Calculated properties

ordered In0.25Ga0.75Sb (space group R3m, No. 160), neutral missing gallium atom (VGa) (site 6 of 6), 48-atom cell, from the pure elements by SOGGA (remark: doubtful: it includes the strain energy of another functional's geometry) -> E_form 1.58 eV
Mg2VIn3S8 (space group R-3m, No. 166), neutral interstitial magnesium (Mg_i), 28-atom cell, from the pure elements by DFT-PBEsol -> E_form -1.20 eV
HfPd2Cu (space group P4/mmm, No. 123), neutral missing copper atom (VCu), 32-atom cell, from the pure elements by DFT-HSE06 (remark: doubtful: it includes the strain energy of another functional's geometry) -> E_form 0.87 eV
Au2Ag5Al (space group Pbam, No. 55), neutral missing gold atom (VAu), 32-atom cell, from the pure elements by DFT-PBEsol -> E_form 1.16 eV
Pd2AuSn (space group P4/mmm, No. 123), neutral palladium-on-tin antisite defect (PdSn), 32-atom cell, from the pure elements by DFT-r2SCAN -> E_form 0.19 eV
Nb4Ir3Rh (space group Pmmm, No. 47), neutral missing iridium atom (VIr) (next to 2 Ir, 8 Nb and 2 Rh), 32-atom cell, from the pure elements by r2SCAN+SOC (remark: doubtful: it includes the strain energy of another functional's geometry) -> E_form 3.30 eV
ZnO (space group Pbca, No. 61), neutral interstitial zinc (Zn_i), 32-atom cell, Zn-rich by rVV10 (remark: doubtful: it includes the strain energy of another functional's geometry) -> E_form 3.04 eV
SrYAgSe3 (space group C2/m), neutral Ar interstitial, 36-atom cell, from the pure elements by PET-MAD-S 1.6 (machine-learned potential) -> E_form 2.11 eV
ordered Cd0.5Zn0.5Se0.5Te0.5 (space group R3m, No. 160), neutral zinc-on-tellurium antisite defect (ZnTe), 28-atom cell, from the pure elements by DFT-PBEsol -> E_form 2.03 eV
Mg3Ag4Al (space group R-3m), neutral Al-on-Ag antisite (next to 6 Ag, 1 Al and 7 Mg), 32-atom cell, from the pure elements by optPBE-vdW (remark: doubtful: it includes the strain energy of another functional's geometry) -> E_form 0.76 eV
V11Ir (space group C2/m, No. 12), neutral missing vanadium atom (Va_V) (site 2 of 5), 24-atom cell, V-rich by SOGGA (remark: doubtful: it includes the strain energy of another functional's geometry) -> E_form 3.39 eV
BaCu2P2 (space group P4/nmm, No. 129), neutral missing phosphorus atom (VP) (4-fold site), 30-atom cell, from the pure elements by DFT-HSE06 (remark: doubtful: it includes the strain energy of another functional's geometry) -> E_form -0.03 eV
KNbO3 (space group Amm2), neutral O interstitial, 30-atom cell, from the pure elements by DFT-PBEsol -> E_form 1.46 eV
Hf3CrAl2C2 (space group P3m1, No. 156), neutral missing aluminum atom (VAl) (12-fold site), 32-atom cell, from the pure elements by r2SCAN+rVV10 -> E_form 3.10 eV
VPO5, neutral missing vanadium atom (Va_V) in a sheet, 28-atom cell, from the pure elements by DFT-r2SCAN -> E_form 13.41 eV
SnSi7C2 (space group Cm), neutral Li interstitial, 30-atom cell, from the pure elements by rMS-RPBEl (remark: doubtful: it includes the strain energy of another functional's geometry) -> E_form 0.43 eV
Mg2Au9Zn (space group P4/mmm, No. 123), neutral missing gold atom (VAu) (site 1 of 4), 24-atom cell, from the pure elements by DFT-r2SCAN -> E_form 0.32 eV
ScIn (space group P4/mmm, No. 123), neutral scandium-on-indium antisite defect (ScIn), 32-atom cell, Sc-rich by r2SCAN+rVV10 -> E_form -0.07 eV
KP2BiS6 (space group P2_1, No. 4), neutral missing phosphorus atom (VP) (site 2 of 2), 40-atom cell, from the pure elements by DFT-HSE06 -> E_form 2.50 eV
Cd7Se5Te2 (space group R3m, No. 160), neutral missing cadmium atom (VCd) (site 7 of 7), 42-atom cell, from the pure elements by SCAN+rVV10 (remark: doubtful: it includes the strain energy of another functional's geometry) -> E_form 3.31 eV
InNbO3, neutral indium-on-niobium antisite defect (InNb) in a sheet, 30-atom cell, from the pure elements by DFT-r2SCAN -> E_form 5.81 eV
Ga3Al2P4Sb (space group Imm2), neutral P-on-Ga antisite (site 1 of 3), 50-atom cell, from the pure elements by r2SCAN+rVV10 -> E_form 2.99 eV
MoVTe4 (space group P-3m1, No. 164), neutral missing tellurium atom (Va_Te) (site 2 of 4), 36-atom cell, from the pure elements by DFT-r2SCAN (remark: doubtful: it includes the strain energy of another functional's geometry) -> E_form 0.16 eV
Ti2AlO (space group P6_3/mmc, No. 194), neutral missing titanium atom (VTi), 32-atom cell, from the pure elements by SCAN+rVV10 (remark: doubtful: it includes the strain energy of another functional's geometry) -> E_form 2.15 eV